amorphous Ga-Zn oxide (Ga:Zn = 1:5), Zn atom (bonded to 4 O; 3.80 Å from the defect) at an O vacancy with one H 2.1 Å away (charge -1; as H on metal; the missing O was bonded to 1 Ga and 2 Zn; the metals nearest to the vacant site are Ga at 1.4 Å, Zn at 1.7 Å, Zn at 1.7 Å, Zn at 2.9 Å and Ga at 3.2 Å) by HSE06 on r2SCAN geometries (remark: such values missed their lab check; a learned potential made the glass; metals trap two of the electrons, and in HSE06 such forms are almost never as stable as charge +1) → ⁶⁷Zn quadrupolar coupling constant C_Q 19.9 MHz
a-Ga-Zn-O (cation ratio Ga:Zn = 1:1), Zn atom (with a share of the trapped electrons; neighbours O at 1.95 and 2.10 Å; nearest metal Zn at 2.48 Å; 1.43 Å from the defect) at an O vacancy (charge 0; the missing O was bonded to 1 Ga and 3 Zn; nearest metals Zn at 1.4 Å, Zn at 1.8 Å, Zn at 2.1 Å, Ga at 2.2 Å and Ga at 3.5 Å) by r²SCAN (remark: such values missed their lab check; a learned potential made the glass; the sign means little, as η is near 1) → ⁶⁷Zn quadrupolar coupling constant C_Q 29.8 MHz, electric field gradient asymmetry parameter 0.98
amorphous In-Zn oxide (In:Zn = 1:5), Zn atom (bonded to 4 O; 3.19 Å from the defect) at interstitial H (charge +1; as a hydroxyl; nearest metals Zn at 2.2 Å, Zn at 2.3 Å, Zn at 2.5 Å, Zn at 2.8 Å and Zn at 2.9 Å) by r²SCAN (remark: such values missed their lab check; a learned potential made the glass; the sign means little, as η is near 1) → ⁶⁷Zn quadrupolar coupling constant C_Q 10.6 MHz, electric field gradient asymmetry parameter 0.98
a-In-Zn-O (cation ratio In:Zn = 1:2), Zn atom (bonded to 4 O; 3.38 Å from the defect) at interstitial H (charge -1; as a hydroxyl; nearest metals Zn at 2.5 Å, Zn at 2.7 Å, In at 2.8 Å, Zn at 2.8 Å and In at 3.1 Å) by LAK on r2SCAN geometries (remark: such values missed their lab check; a learned potential made the glass; it may ionize in a larger cell; metals trap two of the electrons, and in HSE06 such forms are almost never as stable as charge +1; includes a lasting rearrangement of the glass) → ⁶⁷Zn quadrupolar coupling constant C_Q 28.4 MHz
amorphous Ga-Zn oxide (Ga:Zn = 1:2), Zn atom (bonded to 4 O; 2.98 Å from the defect) at interstitial H (charge -1; as H on metal; nearest metals Zn at 1.7 Å, Ga at 1.8 Å, Ga at 2.7 Å, Zn at 2.8 Å and Zn at 3.0 Å) by r²SCAN (remark: such values missed their lab check; a learned potential made the glass; usually not the lowest form at this charge; includes a lasting rearrangement of the glass) → ⁶⁷Zn quadrupolar coupling constant C_Q 25.5 MHz, electric field gradient asymmetry parameter 0.77
amorphous In-Ga-Zn-O (In:Ga:Zn = 2:1:3), Zn atom (bonded to 4 O; 3.77 Å from the defect) at interstitial H (charge -1; as a hydroxyl; nearest metals Zn at 2.5 Å, Ga at 2.7 Å, Zn at 2.7 Å, In at 2.9 Å and In at 2.9 Å) by r²SCAN (remark: such values missed their lab check; a learned potential made the glass; it may ionize in a larger cell; metals trap two of the electrons, and in HSE06 such forms are almost never as stable as charge +1; includes a lasting rearrangement of the glass) → ⁶⁷Zn quadrupolar coupling constant C_Q 31.3 MHz, electric field gradient asymmetry parameter 0.19
a-In-Zn-O (cation ratio In:Zn = 1:3), Zn atom (bonded to 4 O; 2.40 Å from the defect) at interstitial H (charge +1; as a hydroxyl; nearest metals Zn at 2.3 Å, Zn at 2.4 Å, Zn at 2.5 Å, Zn at 2.8 Å and In at 3.3 Å) by HSE06 on r2SCAN geometries (remark: such values missed their lab check; a learned potential made the glass; includes a lasting rearrangement of the glass) → ⁶⁷Zn quadrupolar coupling constant C_Q -21.5 MHz
a-Ga-Zn-O (cation ratio Ga:Zn = 2:1), Zn atom (bonded to 4 O; 3.98 Å from the defect) at an O vacancy holding two H (charge 0; as two H on metals; the missing O was bonded to 2 Ga and 1 Zn; nearest metals Ga at 1.7 Å, Zn at 1.8 Å, Ga at 2.1 Å, Ga at 3.0 Å and Ga at 3.3 Å) by r²SCAN (remark: such values missed their lab check; a learned potential made the glass) → ⁶⁷Zn quadrupolar coupling constant C_Q 31.5 MHz, electric field gradient asymmetry parameter 0.43
amorphous In-Ga-Zn-O (In:Ga:Zn = 5:1:6), Zn atom (bonded to 4 O; to 5 O without the defect; 2.93 Å from the defect) at interstitial H (charge -1; as a hydroxyl; nearest metals Zn at 2.3 Å, Zn at 2.4 Å, Zn at 2.5 Å, In at 2.9 Å and Zn at 2.9 Å) by HSE06 on r2SCAN geometries (remark: such values missed their lab check; a learned potential made the glass; it may ionize in a larger cell; metals trap two of the electrons, and in HSE06 such forms are almost never as stable as charge +1; includes a lasting rearrangement of the glass) → ⁶⁷Zn quadrupolar coupling constant C_Q 37.8 MHz
amorphous In-Ga-Zn-O (In:Ga:Zn = 1:1:2), Zn atom (bonded to 4 O at 1.92 to 2.00 Å), defect-free, melt-quenched sample 8 by r2SCAN with semicore states (remark: such values missed their lab check; a learned potential made the glass; the sign means little, as η is near 1) → ⁶⁷Zn quadrupolar coupling constant C_Q -14.3 MHz